Calculated properties

F-covered Ir(111) at a coverage of 3.9 F atoms/nm², starting from the clean surface, reaction 1/2 F2(g) → F(surface), 0.76 nm² supercell by rev-vdW-DF2//r2SCAN+rVV10 (remark: r2SCAN+rVV10 missed its lab check) → mean ΔE_rxn from zero up to this coverage -2.44 eV, mean reaction energy between 1.3 nm⁻² and this coverage -2.43 eV
hydroxylated monoclinic HfO2 (001) slab, 7.6 bridging OH per nm², 5.7 OH per nm² replaced by F, reaction OH(surface) + 1/2 F2(g) → F(surface) + 1/2 O2(g) + 1/2 H2(g), 1.05 nm² supercell by RPBE//r2SCAN+rVV10 (remark: not checked against measurements) → mean ΔE_rxn from zero up to this coverage -0.84 eV
initially bare monoclinic ZrO2(-111), after adsorbing 10.5 HCl per nm², reaction HCl(g) → HCl(surface, split or whole), 1.33 nm² cell by HSE06//r2SCAN+rVV10 (remark: not checked against measurements; a rebuilt layer, which a real surface needn't reach) → mean ΔE_rxn from zero up to this coverage -0.77 eV, mean reaction energy between 6.8 nm⁻² and this coverage 0.02 eV
reconstructed, initially clean β-Si3N4(0001) slab with 3 Cl substituted for each of 0.7 N atoms per nm², reaction N(surface) + 3/2 Cl2(g) → 3 Cl(surface) + 1/2 N2(g), 1.50 nm² supercell by r2SCAN+rVV10 (remark: not checked against measurements; a rebuilt layer, which a real surface needn't reach; its edge-sharing tetrahedra may be unusually reactive) → mean ΔE_rxn from zero up to this coverage -8.53 eV
Cl-adsorbed AlN(10-10) (θ = 8.6 Cl/nm², initially adsorbate-free surface), reaction HCl(g) → Cl(surface) + 1/2 H2(g), 0.93 nm² supercell by rev-vdW-DF2//r2SCAN+rVV10 (remark: not checked against measurements; a rebuilt layer, which a real surface needn't reach) → mean ΔE_rxn from zero up to this coverage -0.66 eV
O-covered Ru(10-10) at a coverage of 1.1 O atoms/nm², starting from the clean surface, reaction 1/2 O2(g) → O(surface), 0.92 nm² supercell by RPBE//r2SCAN+rVV10 (remark: r2SCAN+rVV10 missed its lab check; its electronic state is in doubt; r2SCAN+rVV10's magnetism here may be an artefact) → mean ΔE_rxn from zero up to this coverage -2.38 eV
bare buckled-dimer Si(100), p(2×2) cell, following HCl adsorption to 0.8 × 10¹⁴ molecules cm⁻², reaction HCl(g) → HCl(surface, split or whole), 1.18 nm² supercell by RPBE//r2SCAN+rVV10 (remark: r2SCAN+rVV10 missed its lab check on metals) → mean ΔE_rxn from zero up to this coverage -2.32 eV
initially bare MgO(100), after replacing 5.7 O per nm² by 2 Br each, reaction O(surface) + 2 HBr(g) → 2 Br(surface) + H2O(g), 1.41 nm² cell by r2SCAN+rVV10 (remark: not checked against measurements; a rebuilt layer, which a real surface needn't reach) → mean ΔE_rxn from zero up to this coverage -0.86 eV, mean reaction energy between 2.8 nm⁻² and this coverage -0.65 eV
Cl-covered Mo(100) at a coverage of 10.1 Cl atoms/nm², starting from the clean surface, reaction Cl(g) → Cl(surface), 0.79 nm² supercell by r2SCAN+rVV10 (remark: this method missed its lab check; r2SCAN+rVV10's magnetism here may be an artefact) → mean ΔE_rxn from zero up to this coverage -4.36 eV
initially clean rutile TiO2(110) with 0.9 adsorbed HCl molecules per nm², reaction HCl(g) → HCl(surface, split or whole), 1.15 nm² supercell by rev-vdW-DF2//r2SCAN+rVV10 (remark: not checked against measurements; sensitive to the slab's thickness) → mean ΔE_rxn from zero up to this coverage -1.33 eV
initially bare amorphous InGaZnO4, after replacing 1.7 O per nm² by S, reaction O(surface) + H2S(g) → S(surface) + H2O(g), 1.16 nm² cell by rev-vdW-DF2//r2SCAN+rVV10 (remark: not checked against measurements; one patch of a glass that a learned potential made) → mean ΔE_rxn from zero up to this coverage -1.32 eV, mean reaction energy between 0.9 nm⁻² and this coverage -1.26 eV
I-covered Al(111) at a coverage of 3.6 I atoms/nm², starting from the clean surface, reaction 1/2 I2(g) → I(surface), 0.83 nm² supercell by RPBE//r2SCAN+rVV10 (remark: r2SCAN+rVV10 missed its lab check) → mean ΔE_rxn from zero up to this coverage -1.02 eV, mean reaction energy between 1.2 nm⁻² and this coverage -1.01 eV
Si0.5Ge0.5(100), with OH on each dimer's Si and H on its Ge, on alternate sides of the row, after replacing 1.6 OH per nm² by F, reaction OH(surface) + 1/2 F2(g) → F(surface) + 1/2 O2(g) + 1/2 H2(g), 1.23 nm² supercell by r2SCAN+rVV10 (remark: this method missed its lab check on metals; one random arrangement of the alloy) → mean ΔE_rxn from zero up to this coverage -0.74 eV
silanol-terminated alpha-cristobalite SiO2 (101) surface (4.9 single OH/nm²) after a HF uptake of 0.6 molecules/nm², reaction HF(g) → HF(surface, split or whole), 1.63 nm² supercell by (RPA+rSE)@PBEsol//r2SCAN+rVV10 (remark: not checked against measurements) → mean ΔE_rxn from zero up to this coverage -1.01 eV
Ge(100) slab with Br surface coverage of 12.5 atoms per square nanometre, built from the bare p(2×2) surface with buckled dimers, reaction Br(g) → Br(surface), 1.28 nm² supercell by RPBE//r2SCAN+rVV10 (remark: r2SCAN+rVV10 missed its lab check on metals; a rebuilt layer, which a real surface needn't reach) → mean ΔE_rxn from zero up to this coverage -2.06 eV
O-adsorbed NiAl(110) (θ = 1.1 O/nm², initially adsorbate-free surface), reaction H2O(g) → O(surface) + H2(g), 0.92 nm² supercell by RPBE//r2SCAN+rVV10 (remark: r2SCAN+rVV10 missed its lab check) → mean ΔE_rxn from zero up to this coverage -0.31 eV
N-covered Cu(100) at a coverage of 3.9 N atoms/nm², starting from the clean surface, reaction 1/2 N2(g) → N(surface), 1.01 nm² supercell by RPBE//r2SCAN+rVV10 (remark: r2SCAN+rVV10 missed its lab check) → mean ΔE_rxn from zero up to this coverage 0.85 eV, mean reaction energy between 1.0 nm⁻² and this coverage 0.80 eV
initially bare TiN(100), after adsorbing 2.8 Br per nm², reaction HBr(g) → Br(surface) + 1/2 H2(g), 0.71 nm² cell by r2SCAN+rVV10 (remark: not checked against measurements) → mean ΔE_rxn from zero up to this coverage -1.88 eV
initially bare wurtzite ZnO(10-10) with 6.0 O per 100 Å² replaced by S, reaction O(surface) + 1/2 S2(g) → S(surface) + 1/2 O2(g), 1.34 nm² supercell by RPBE//r2SCAN+rVV10 (remark: not checked against measurements) → mean ΔE_rxn from zero up to this coverage 0.75 eV
H-covered Pt(111) at a coverage of 11.2 H atoms/nm², starting from the clean surface, reaction H(g) → H(surface), 0.80 nm² supercell by RPBE//r2SCAN+rVV10 (remark: r2SCAN+rVV10 missed its lab check; r2SCAN+rVV10's magnetism here may be an artefact) → mean ΔE_rxn from zero up to this coverage -2.55 eV
hydroxylated α-Al2O3(0001) (15.3 μ-OH nm⁻²) after Cl-for-OH substitution at 0.7 nm⁻², reaction OH(surface) + 1/2 Cl2(g) → Cl(surface) + 1/2 O2(g) + 1/2 H2(g), 1.37 nm² supercell by RPBE//r2SCAN+rVV10 (remark: not checked against measurements) → mean ΔE_rxn from zero up to this coverage 1.81 eV
Cl-covered Ag(111) at a coverage of 6.9 Cl atoms/nm², starting from the clean surface, reaction HCl(g) → Cl(surface) + 1/2 H2(g), 0.86 nm² supercell by RPBE//r2SCAN+rVV10 (remark: r2SCAN+rVV10 missed its lab check) → mean ΔE_rxn from zero up to this coverage -0.12 eV